Simulation summary

W4S7Se (space group P3m1), Sb substituting for Se, 1 in 4 by rev-vdW-DF2 → calculated largest Eg near the Fermi energy 0.679 eV, calculated energy gap between occupied and unoccupied states 0.000 eV
In2GaAlS6 (space group R3), neutral Al-on-In antisite (site 2 of 2), 30-atom cell by DFT-LDA (remark: doubtful) → calculated largest Eg near the Fermi energy 0.851 eV, calculated energy gap between occupied and unoccupied states 0.851 eV